formula & space group & functional & ΔHf [eV per atom] \\
\hline
CSi9 & I-4m2 & GGA-PBEsol & 0.16 \\
AuCoSn2 & Pmma, no. 51 & GGA-PBEsol & -0.17 \\